DFT results

BaSm₂PtO₅ [P4/mbm] by PBEsol, with the gap widened to HSE06's (remark: 4f levels left out) → high-frequency dielectric constant with the band gap corrected to the HSE06 value 4.9, static permittivity εs (HSE06-corrected band gap) 32.2
Ag₂InAlO₄ [P3̄m1], temperature: 300, carriers: electrons, doping: 19 by r2SCAN meta-GGA → effective POP energy 61 meV, longitudinal modulus CL as entered in AMSET 197 GPa
Ca₂PdGa₃ [Cm] by r2SCAN meta-GGA → net magnetic moment μ 0.0 μB per atom
LaNi₂Al₃ [P6/mmm], spin-orbit: if heavy by r2SCAN meta-GGA → logarithmic average phonon frequency ω_log in r2SCAN, including any spin-orbit correction 15.0 meV, clean-limit London penetration depth (r2SCAN, with any spin-orbit correction) 50 nm, clean-limit coherence length (r2SCAN, with any SOC correction) 225 nm, superconducting gap variation across the Fermi surface (r2SCAN, SOC-corrected where applicable) 81 %, λep⟨(ħω)²⟩ in r²SCAN, including any correction for spin–orbit coupling 204 meV², superconducting thermodynamic critical field Bc at T = 0 K 23 mT
Mg2Zn3SeS4 [I-4m2], bands: hse06, direction: fastest, kelvin: 300, field: 100, length: 50, screening: 0.0904 by ensemble Monte Carlo (on r2SCAN's valleys corrected by HSE06, with an input set by hand) (remark: with an input chosen by hand) → average electron transit velocity for the first 50 nm traveled in a 100 kV/cm field 1.63 10⁷ cm/s, electron mobility parallel to the electric field (Monte Carlo) 330 cm²/(V s)
InSiTe [R3̄m] by r2SCAN+rVV10 → net magnetic moment μ 0.0 μB per atom
CdTi₃N₂ [P6₃/mmc] by r2SCAN, at 300 K with vibrations → V(300 K) from r2SCAN with phonon contributions 12.82 Å³ per atom
Cs₂Hf₂O₅ [C2/m] by r2SCAN0 → high-frequency dielectric constant ε∞ 2.99, frequency of the lowest Γ-point optical mode 39 cm-1, wavenumber of the highest vibrational mode at the Brillouin zone center with TO–LO splitting 840 cm-1